{"formula": "CoGa₃Si₂Y₃", "sg": "P6̄2m", "xc": "r2SCAN", "resistivity times mean free path along worst axis [×10⁻¹⁶ Ω m²]": 36.2}
{"formula": "CaPtIrO6", "sg": "P-31c", "xc": "r2SCAN", "electrons per atom (filled shells, Pt 5d)": 7.5, "band centre from the valence band top (filled shells, Pt 5d) [eV]": -4.00, "electrons per atom (filled shells, Ir 5d)": 6.2, "band centre from the valence band top (filled shells, Ir 5d) [eV]": -4.74, "electrons per atom (filled shells, O 2p)": 4.9, "band centre from the valence band top (filled shells, O 2p) [eV]": -3.63}
{"formula": "CeSTeTl", "sg": "R3m", "xc": "r2SCAN+rVV10", "volume [Å³ per atom]": 32}
{"formula": "Ba₂Rh₃", "sg": "Fdd2", "xc": "r2SCAN", "formation energy [eV per atom]": -0.2}
{"formula": "Ag₃F₆Rh", "sg": "C2/m", "xc": "r2SCAN", "hole mass (at 14° from a) [m_e]": 2.8, "hole mass (along b) [m_e]": 7.3, "hole mass (at 14° from the normal to the ab plane) [m_e]": 7.7}
{"formula": "Sc2MnAg", "sg": "P4/mmm", "xc": "r2SCAN", "width of hyperbolic range [eV]": 0.00, "mean interband ε2 from 800 to 2500 nm": 17}
{"formula": "ScTiCu4ZnAl", "sg": "P4/mmm", "xc": "r2SCAN", "quadrupole coupling size (Al) [MHz]": 1.38, "highest NQR line (Al) [MHz]": 0.413}
{"formula": "C₂₀H₂₄BrNO₃", "sg": "P1", "xc": "r2SCAN", "r2SCAN gap without the coupling [eV]": 2.87}